Simulation summary

When a neutral F vacancy (4-fold site) in CsCOF3 (P21/c) (24-atom cell) is calculated with HSE06, the calculated largest energy gap near the Fermi level is 3.258 eV, the calculated electronic gap between occupied and empty levels is 3.258 eV, the total spin moment per cell is 1 μ_B and the maximum spin magnetic moment on a single atom is 0.212 μ_B. When barium calcium bromide (BaCa₂Br₆) (P3̄1m, no. 162) is calculated with HSE06, the calculated largest energy gap near the Fermi level is 5.900 eV and the calculated electronic gap between occupied and empty levels is 5.900 eV.